Crystal & Symmetry & System & Method & Remark & Result \\
\hline
(Lu, Ta) co-doped monoclinic Hf$_{0.5}$Zr$_{0.5}$O$_2$ (P21/c) with 12.5% Lu and 12.5% Ta on the cation sites & - & σ = 0, single SQS configuration, Hf$_{12}$Zr$_{12}$Lu$_4$Ta$_4$O$_{64}$ & PBEsol & - & orientationally averaged static dielectric constant, clamped cell 19.9; lowest eigenvalue of the clamped static dielectric tensor 16.2; intermediate principal low-frequency dielectric constant at constant strain, ionic plus electronic 20.8; maximum principal value of the clamped static dielectric tensor (constant strain) 22.9 \\
amorphous InGaZnO4 of low density (4.75 g/cm³) & - & In atom (bonded to 5 O; 2.54 Å from the defect) at interstitial H (charge -1; as a hydroxyl; nearest metals Ga at 2.4 Å, Zn at 2.5 Å, In at 2.5 Å, Zn at 3.0 Å and In at 3.0 Å) & LAK on r2SCAN geometries & such values missed their lab check, which had only other elements; a learned potential made the glass; it may ionize in a larger cell; metals trap two of the electrons, and in HSE06 such forms are almost never as stable as charge +1 & quadrupole coupling constant C_Q of ¹¹⁵In 121 MHz \\
Si-O bond breaking by OH⁻ (aqueous, SiO_xN_y cluster model SiF$_3$-OSi(NH$_2$)$_3$) & - & 3 additional explicit water molecules, 1 M etchant, associative pathway, not the lowest path found & ωB97M-V/SMD//B3LYP-D4 & this method missed its lab check & Δ‡G at 25 °C (greatest increase from the reactants or any preceding local minimum) 54.2 kJ/mol \\
ZrO$_2$ (polar orthorhombic Pca2₁) doped with Mg on 3.12% of the cation sublattice and charge-balanced by vacancies on 1.56% of O sites & - & (001) layer biaxially strained by -1%, one Zr$_{31}$MgO$_{63}$ quasirandom cell, no configurational averaging & r2SCAN+rVV10 & - & effective coordination number (ECN) of Mg 5.6; mean bond distance of Mg to its bonded neighbours 2.105 Å; effective coordination number (ECN) of Zr 6.7; mean bond distance of Zr to its bonded neighbours 2.135 Å; effective coordination number (ECN) of O 3.4; mean bond distance of O to its bonded neighbours 2.134 Å \\
In$_3$Te$_4$ & R$\bar{3}$m & at the r2SCAN equilibrium geometry & r²SCAN & without dispersion, so weakly bound layers or chains may lie too far apart & specific Sharvin conductance, (0001) plane 0.0713 ×10¹⁵ S/m²; specific Sharvin conductance, (10$\bar{1}$0) plane 0.216 ×10¹⁵ S/m²; specific Sharvin conductance, (11$\bar{2}$0) plane 0.214 ×10¹⁵ S/m²; specific Sharvin conductance, (10$\bar{1}$1) plane 0.215 ×10¹⁵ S/m² \\
Re & P6$_3$/mmc & copper diffusing by the vacancy mechanism, on the Re sublattice, in a pair with one Re vacancy & r²SCAN & - & Bader charge on Cu at the saddle point -0.16 e; local magnetic moment on Cu in the transition state 0.0 Bohr magnetons; saddle-point relaxation volume -6.1 Å3; closest Cu-Re contact in the saddle-point configuration 2.55 Å \\
SiC & P6$_3$mc & interstitial carbon at the basal 30° Shockley partial with an silicon core, 4H polytype, Burgers vector 1/3⟨1-100⟩, line along ⟨11-20⟩, glide plane (0001), core structure: glide set, with its core atoms paired along the line, one defect per 12.3 Å of line & r²SCAN & this method missed its lab check in Si & binding energy to the dislocation (positive = attractive) at a Fermi level 0.44 eV above the VBM 2.28 eV; binding energy to the dislocation (positive = attractive) at a Fermi level 2.44 eV above the VBM 2.49 eV \\
Ag & Fm$\bar{3}$m & substrate-free layer, 3.05 nm thick, parallel to the (110) plane, thickness 21 ML, temperature 300 K, current direction [1$\bar{1}$0] & PBEsol on rescaled r2SCAN geometries & not checked against measurements & ballistic conductance per unit width at E − E$_F$ = -0.2 eV 34.8 G₀/nm; ballistic conductance per unit width at E − E$_F$ = -0.1 eV 35.5 G₀/nm; ballistic conductance per unit width at E − E$_F$ = +0.1 eV 36.7 G₀/nm; ballistic conductance per unit width at E − E$_F$ = +0.2 eV 37.2 G₀/nm \\
structurally rearranged amorphous Si$_3$N$_4$ surface bearing NH$_2$ and NH groups & - & one impact of a neutral 5 eV H atom, incidence along the surface normal, impact parameter 1.12 Å with respect to N at 4.2 Å depth and 0.41 Å with respect to Si at 5.2 Å depth, surface temperature 0 K, depth counted downward from the top host atom & r2SCAN molecular dynamics & one trajectory, not a mean; a learned potential made the glass & r(projectile–nearest atom) at t = 55.4 fs 2.71 Å \\
gas-phase reaction HF + cyclo[NHSiH2NHSiH2] → NH2SiH2NHSiH2F & - & second reactant: a molecular model of a silazane ring of two Si; surface modeled: silicon nitride & r2SCAN-D4//ωB97X-D3(BJ) & not checked against measurements; a structure keeps a stray imaginary mode & enthalpy of activation at 298 K (singlet pathway, from separated reactants) 17.5 kJ/mol \\
third transition state in the aqueous cleavage of the Si-H bond of Si(SiH3)(OH)2-H (a cluster model of silicon) by F⁻ & - & 3 further explicit waters, etchant at 1 mol/L, associative path; at this point: H transfer & B3LYP-D4/C-PCM & - & distance between the central Si and the leaving H 4.184 Å; magnitude of the imaginary frequency ν‡ 282 cm⁻¹ \\
CH$_2$C(O)NC(a) → CHC(O)NC(a) + H(a) on the Ru(10$\bar{1}$5) facet & - & - & harmonic transition-state theory on RPBE//rev-vdW-DF2 & - & log10 k$_{fwd}$ (s⁻¹) at 200 °C 1.7; log10 k$_{fwd}$ (s⁻¹) at 300 °C 3.6; log10 k$_{fwd}$ (s⁻¹) at 400 °C 5.0; common logarithm of the rate constant of the back reaction in s⁻¹ per site, at 300 °C and unit coverages 6.6 \\
Si(100)-(2×1) surface with one NH$_2$ and one H per dimer and all NH$_2$ groups aligned on one side of the row & - & reaction BuSH → SBu* + H* (by S-H scission, opening one of the surface's Si-Si bonds; BuSH = butanethiol), 1.18 nm² surface unit cell & optB88-vdW//r2SCAN+rVV10 & not checked against measurements & adsorbed-product state energy with respect to the isolated reactants -0.95 eV \\
2H-WS2 & P63/mmc & Sr on W's site & DD-RSH-CAM & a further charge may be stable & highest stable charge state 0.00 e \\
amorphous In-Ga-Zn-O (In:Ga:Zn = 1:3:2) & - & Ga atom (neighbours O at 1.83, 1.88, 1.95 and 2.07 Å; nearest metal Ga at 2.99 Å; 1.67 Å from the defect) at an O vacancy (charge +1; the missing O was bonded to 3 Ga; nearest metals Ga at 1.7 Å, Ga at 1.7 Å, Zn at 3.1 Å, Ga at 3.3 Å and Zn at 3.3 Å) & r²SCAN & not checked against measurements; a learned potential made the glass; this method's Ga and In couplings were 30 to 70% too small in two measured radicals; the isotropic part lacks core polarization; this form is never the stable one in HSE06 & isotropic component of the ⁶⁹Ga hyperfine coupling tensor 285 MHz; principal value of A(⁶⁹Ga) with the smallest magnitude 259 MHz; ⁶⁹Ga hyperfine principal value (intermediate in magnitude) 261 MHz; ⁶⁹Ga hyperfine coupling A$_{zz}$ (largest-magnitude principal value) 334 MHz \\
bixbyite In$_2$O$_3$ & - & oxygen monovacancy, charge +1, spin 1/2, about C1 symmetry, nucleus: O with 4 In at 2.15 to 2.28 Å, 2.15 Å from the atom with the most spin & PBEsol on HSE06 geometries & probably depends on the cell's size; the sign means little, as η is near 1 & ¹⁷O C$_Q$ -1.53 MHz \\
Ga$_2$O$_3$ with an amorphous structure & - & O atom (bonded to 3 Ga at 1.83 to 1.93 Å) (the lower in coupling of 2 such), undefected host, quenched structure no. 2 & r2SCAN with semicore states & such values missed their lab check; a learned potential made the glass & oxygen-17 quadrupolar coupling C_Q 5.96 MHz \\
Cl in place of one Al atom 2.5 Å below the Al/Sc-terminated Al3Sc(111) surface & - & - & BEEF-vdW on rescaled rev-vdW-DF2 geometries & the same calculation in rev-vdW-DF2 missed its lab check on pure metals & formation energy of substitutional Cl on the Al site relative to HCl(g) − 1/2 H$_2$(g) and Al(s) 1.46 eV; impurity segregation energy, E(this site) − E(same site type 4.9 Å deep) -0.37 eV \\
antipolar orthorhombic (Pbca) ZrO2 with Sn on 6.25% of the cation sites & - & stress-free, one quasi-random Zr30Sn2O64 cell & HSE06 on r2SCAN+rVV10 geometries & not checked against measurements & energy referenced to the polar Pca21 structure -4.2 meV per formula unit \\
Si–H oxidation in Si(SiH$_3$)$_2$F–H (Si cluster model) by CH3CO3H(aq) & - & 1 M etchant, +3 explicit H2O, multi-step oxidation & PBE0-D3(BJ)/SMD//B3LYP-D4 & this method missed its lab check & G$_{rel}$ of the reactant complex (RC) at 25 °C, with the infinitely separated reactants set to zero 26.7 kJ/mol; free energy of TS1 with respect to the isolated reactants at 25 °C (Si–O formation with 2 H transfers) 39.1 kJ/mol; relative Gibbs energy of the intermediate adduct (25 °C, separated reactants taken as zero) 38.9 kJ/mol; TS2 free energy relative to the sum of the isolated reactants (H-O forms as Si-H and O-O break with H transfer, T = 25 °C) 71.3 kJ/mol; ΔG$_{PC}$ relative to isolated reactants (T = 25 °C) -418.6 kJ/mol \\
gas-phase reaction GeMe3(OCH2CF3) → GeMe3 + OCH2CF3 & - & - & PBE0-D3(BJ) & not checked against measurements & bond-breaking enthalpy at 298 K 385.7 kJ/mol; ΔS$_{rxn}$ at 298 K and 1 bar 189 J/(mol K) \\
amorphous GeO2 & - & reaction Ge-O + HF → Ge-F + H-O of one molecule with one Ge-O bond, at one 1.77 Å bond picked for a low product, with the attacked Ge bonded to 4 O, and the leaving O to 2 Ge at an angle of 114° to the bond & transition-state theory on r2SCAN+rVV10 & not checked against measurements; a learned potential made the glass; no tunnelling or back reaction & lg A at 900 °C (prefactor A in s⁻¹, incl. ZPVE contribution) 13.4 \\
dehydrated surface of amorphous SiO$_2$ bearing strained, exposed Si centers and 1.4 free OH groups per square nanometer & - & reaction Mo(CO)6 → Mo(CO)5* + CO, 1.45 nm² surface unit cell & r2SCAN+rVV10 & one patch of a glass that a learned potential made; the slab has a lower form & d$_{TS}$(Mo–O) of the bond formed in the reaction 2.90 Å; Mo–C separation at the saddle point for the bond that breaks 2.96 Å; lower bound on the imaginary frequency of the transition state 102 cm⁻¹; ΔZPE‡ relative to the separated reactants -0.02 eV \\
bare Ru(0001) vs. a-SiO$_2$ (4.1 OH/nm²) & - & initial uptake of tricarbonyl(trimethylenemethane)ruthenium after the inhibitor pentanenitrile (100 Pa; a layer with a one-molecule gap in each cell wherever it stays), p$_{precursor}$ = 10 Pa & transition-state theory on optB88-vdW//r2SCAN+rVV10 (no better than guessing on published processes) & r2SCAN+rVV10 missed its lab check on sticking probabilities; first steps on ideal surfaces, not a film's selectivity; one patch of a glass that a learned potential made; the limits are for a further step that takes 1 s or no time; the reference surface relaxed to a lower form; the slab has a lower form; this approach missed its lab check on selectivity; uptake on Ru(0001) may be too high & lower limit of log_10[R$_{uptake}$(Ru(0001))/R$_{uptake}$(SiO$_2$)] at 350 °C 4.8; maximum log10 ratio of uptake rates, Ru(0001) over SiO$_2$, at 350 °C (upper bound) 8.7 \\